{"compound": "amorphous SiO2 surface bearing 4.1 OH groups per nm²", "system": "reaction [C7H5O2]* + MoCl5 → Cl* + [C7H5O2]MoCl4 at a full inhibitor layer of benzoic acid (bound by PhCOOH + OH* → C7H5O2* + H2O; 3.4 per nm²), 1.45 nm² supercell", "method": "rev-vdW-DF2//r²SCAN+rVV10", "remark": "not checked against measurements; one patch of a glass that a learned potential made; the slab has a lower form", "transition-state energy relative to the separated reactants [eV]": 1.55, "surface reaction barrier starting from the adsorbed state [eV]": 2.19, "reaction energy from the separated reactants to the adsorbed products [eV]": -0.99, "ΔE_rxn (separated reactants → separated products) [eV]": -0.14}
{"compound": "bare ruthenium(0001)", "system": "reaction [C6H12BO2]* + Ru(tmm)(CO)3 → [C6H12BO2]Ru(tmm)(CO)2* + CO (Ru(tmm)(CO)3 = tricarbonyl(trimethylenemethane)ruthenium) at a full inhibitor layer of pinacolborane (bound by HBpin → BC6H12O2* + ½ H2; 2.5 per nm²), 1.57 nm² supercell", "method": "rev-vdW-DF2//r²SCAN+rVV10", "remark": "not checked against measurements; a structure isn't fully relaxed; from a constrained structure, not a true saddle", "transition-state energy relative to the separated reactants [eV]": 3.05, "surface reaction barrier starting from the adsorbed state [eV]": 3.41}
{"compound": "bare copper(111)", "system": "reaction [C8H17O3P]H* + HfCp(NMe2)3 → [C8H17O3P]Hf(C5H5)(NMe2)2* + HNMe2 (HfCp(NMe2)3 = (cyclopentadienyl)tris(dimethylamido)hafnium) at a full inhibitor layer of octylphosphonic acid (bound by OctPO3H2 → PC8H18O3* + ½ H2; 5.4 per nm²), less one molecule per cell,, 1.48 nm² supercell", "method": "r²SCAN+rVV10", "remark": "not checked against measurements; a structure isn't fully relaxed; the reference layer relaxed to a lower form; the top may be a constrained point on the way into the layer", "transition-state energy relative to the separated reactants [eV]": 3.14}
{"compound": "(110)-oriented W with a (2×1) superstructure of O in threefold hollows (one O per two surface W atoms)", "system": "reaction Hf(NMe2)4 → Hf(NMe2)3* + NMe2* (Hf(NMe2)4 = tetrakis(dimethylamido)hafnium) at a full inhibitor layer of aniline (bound by aniline → C6H6N* + ½ H2; 3.5 per nm²), 1.70 nm² supercell", "method": "optB88-vdW//r²SCAN+rVV10", "remark": "not checked against measurements; from a constrained structure, not a true saddle; the inhibitors move aside, over an unknown barrier", "transition-state energy relative to the separated reactants [eV]": 1.63, "surface reaction barrier starting from the adsorbed state [eV]": 2.43}
{"compound": "amorphous HfO2 surface bearing 6.7 OH groups per nm²", "system": "reaction Hf(NMe2)4 → HfC8H24N4(H)* (in which the surface's O-H bond parts, with what it took from the surface in brackets; Hf(NMe2)4 = tetrakis(dimethylamido)hafnium) at a full inhibitor layer of dichlorodimethylsilane (bound by SiMe2Cl2 + H* → SiC2H6Cl* + HCl; 3.3 per nm²), 1.19 nm² supercell", "method": "rev-vdW-DF2//r²SCAN+rVV10", "remark": "not checked against measurements; one patch of a glass that a learned potential made", "transition-state energy relative to the separated reactants [eV]": 0.28, "surface reaction barrier starting from the adsorbed state [eV]": 0.85, "reaction energy from the separated reactants to the adsorbed products [eV]": -0.26}
{"compound": "bare cobalt(0001)", "system": "reaction [C3H9O3Si]* + Ru(tmm)(CO)3 → [C3H9O3Si]Ru(tmm)(CO)2* + CO (Ru(tmm)(CO)3 = tricarbonyl(trimethylenemethane)ruthenium) at a full inhibitor layer of trimethoxy(propyl)silane (bound by Si(nPr)(OMe)3 → SiC6H15O3* + ½ H2; 1.4 per nm²), 1.47 nm² supercell", "method": "optB88-vdW//r²SCAN+rVV10", "remark": "not checked against measurements; from a constrained structure, not a true saddle; the true top may be higher", "transition-state energy relative to the separated reactants [eV]": 1.77, "surface reaction barrier starting from the adsorbed state [eV]": 2.44}
{"compound": "bare TiN(100)", "system": "reaction [C5H9O2]* + Mo(CO)6 → [C5H9O2]Mo(CO)5* + CO at a full inhibitor layer of pivalic acid (bound by tBuCOOH → C5H9O2* + ½ H2; 3.9 per nm²), 1.78 nm² cell", "method": "r²SCAN+rVV10", "remark": "not checked against measurements; from a constrained structure, not a true saddle; the reference layer relaxed to a lower form", "transition-state energy relative to the separated reactants [eV]": 5.02}